Calculated properties

Within DFT-PBE, a neutral calcium vacancy defect (VCa) in calcium nitride fluoride (Ca₂NF) (space group R3̄m) (28 atoms per supercell) is found to have an average displacement of first-nearest-neighbor atoms away from the defect site of 0.225 angstrom and a largest displacement magnitude among host-lattice atoms of 0.302 angstrom. Sc₄InN₅ (space group R3̄m) was studied in MS2 (remark: doubtful: it includes the strain energy of another functional's geometry), where its ΔHf equals -1.60 eV/atom. Within rSCAN, a two-dimensional structure of boron nitride (BN) (space group Fmm2) (3-layer stack) is found to have a conduction band minimum below the vacuum level of 1.67 eV. Experiment gives BN (cubic, F-43m) an electron affinity of -0.3 eV. A two-dimensional structure of HfZrS₄ (space group C2/m) (2-layer stack) was studied in PBE+D3(BJ), where its theoretical smallest direct gap equals 1.032 eV.